* DyZnGa (Pnma): DFT (r2SCAN) compression modulus 73 GPa
* Ir3AlGe3 (P41212): DFT (r2SCAN) compression modulus 175 GPa
* orthorhombic CuGaTeSe (Pmm2, No. 25): DFT (r2SCAN) compression modulus 61 GPa
* monoclinic Cs4FeRuO6 (P2/c, No. 13): r2SCAN+U compression modulus 46 GPa